## Ga2CuIr(110) surface [Cmme]
DFT (r2SCAN) results
surface energy γ: 1.29 J/m2

## MgTlI3(001) surface [Pnma], same orientation, cut at a different position
DFT (r2SCAN) results
surface energy γ: 0.18 J/m2

## ScTe3(001) surface [P2_1/m]
vdW-DF-cx results
surface energy γ: 0.21 J/m2

## Pd7Ag2F18(10-1) surface [P2_1/c]
r2SCAN+rVV10 results
surface energy γ: 0.90 J/m2